Calculated properties

[PBE] Cl3SnTl [Pnma]: enthalpy of formation = -1.1 eV/atom
[r²SCAN+U] CoLuO3 [Cmcm]: enthalpy of formation = -2.5 eV/atom